Q: What does r2SCAN+rVV10 give for I4/mmm Hf3Te2(001) on P6/mmm NbAu2(11-20)?
A: The separation work is 1.01 J/m^2, the minimum atom–atom distance between film and substrate is 2.78 Å and the work function difference (Hf3Te2 minus NbAu2) is -1.05 eV.

Task: estimate the r2SCAN meta-GGA result for ErSi in contact with 6H-SiC(0001).
Answer: interface energy E_int 2.02 J/m^2

Task: estimate the r2SCAN+rVV10 result for cubic HfN(100) on a cubic AlAs(110) substrate (remark: this method failed a lab check: work of separation).
Answer: separation work 1.49 J/m^2

Task: estimate the r2SCAN+rVV10 result for Ag(111) in contact with MoB2(10−14).
Answer: ideal work of separation (W_sep) 2.27 J/m^2, metal–substrate work of adhesion Wa (not exceeding 2σ_metal) 2.27 J/m^2, wetting angle θ 34 ° and film–substrate separation 2.11 Å

Q: What does r2SCAN with HSE06 band edges give for PtSi in contact with AlN(0001) (remark: this method failed its lab check)?
A: The n-type Schottky barrier height is 3.09 eV and the p-type Schottky barrier height is 2.52 eV.

Q: What does r2SCAN with HSE06's opening give for the amorphous SiO2/largely crystalline HfO2 stack with an Dy–Gd oxide layer, 75% Dy and 25% Gd (remark: a learned potential made the glass; 4f levels left out)?
A: The computed slab Eg is 4.936 eV.

Q: What does r2SCAN+rVV10 give for hexagonal Ti2AlN(0001) on an orthorhombic GeSe(100) substrate (remark: this method failed a lab check: work of separation)?
A: The separation work is 3.25 J/m^2.

Task: estimate the r2SCAN+rVV10 with HSE06 band edges result for Pbam Y4C5(010) on P43212 Y2Ge2O7(101) (remark: this method failed a lab check: a barrier's change between two metals on one substrate).
Answer: n-type Schottky barrier height 1.00 eV and p-type Schottky barrier height 4.83 eV

Q: What does HSE06+SOC give for the interface of GaSb with Mg0.875Hg0.125Se on a (110) GaSb substrate?
A: The valence band offset ΔEv (positive if lower in Mg0.875Hg0.125Se) is 2.027 eV, the computed band gap of GaSb is 0.593 eV and the computed band gap of Mg0.875Hg0.125Se is 2.404 eV.

Task: estimate the HSE06+SOC result for the interface of Al0.25In0.75As with InAs0.25P0.5625Sb0.1875 on a (001) Al0.25In0.75As substrate.
Answer: conduction band offset ΔEc (positive if lower in Al0.25In0.75As) -0.051 eV, valence band offset ΔEv (positive if lower in InAs0.25P0.5625Sb0.1875) -0.211 eV, computed band gap of Al0.25In0.75As 0.851 eV and computed band gap of InAs0.25P0.5625Sb0.1875 0.589 eV

Task: estimate the r2SCAN with hybrid band edges result for amorphous Hf0.9Mg0.1O1.9 on 4H-SiC (remark: a learned potential made the glass; this method failed a lab check: barrier for electrons).
Answer: conduction-band offset ΔEc (Hf0.9Mg0.1O1.9 relative to 4H-SiC) 0.747 eV

Task: estimate the r2SCAN+rVV10 result for a tetragonal ZnSnAs2(110)/tetragonal AlGaAs2(100) [zincblende (110)] stack (remark: not checked against measurements).
Answer: valence band offset ΔEv (positive if lower in AlGaAs2) 0.36 eV and conduction band offset ΔEc (positive if lower in AlGaAs2) -0.74 eV

Q: What does r2SCAN+rVV10 give for cubic Fe(110) on a cubic La2O3(110) substrate?
A: The minimum atom–atom distance between film and substrate is 2.00 Å and the interfacial dipole energy is 3.57 eV.

Q: What does r2SCAN+rVV10 give for rhombohedral PdCoO2(0001) on a rhombohedral Bi2Te3(0001) substrate (remark: this method failed a lab check: work of separation)?
A: The separation work is 2.24 J/m^2.

Task: estimate the HSE06+SOC result for the interface of Cd0.6875Zn0.3125Te with Cd0.75Hg0.25Te on a (110) CdTe substrate.
Answer: conduction band offset ΔEc (positive if lower in Cd0.6875Zn0.3125Te) -0.325 eV, valence band offset ΔEv (positive if lower in Cd0.75Hg0.25Te) -0.083 eV, computed band gap of Cd0.6875Zn0.3125Te 1.214 eV and computed band gap of Cd0.75Hg0.25Te 0.805 eV

Q: What does HSE06 hybrid DFT give for indium(III) nitride (P6_3mc, #186) (remark: a coarse k-mesh leaves it low)?
A: The relative permittivity (electronic part) is 6.8.
Measurements on InN (wurtzite, P63mc) find an electronic permittivity of 8.4 (300 K).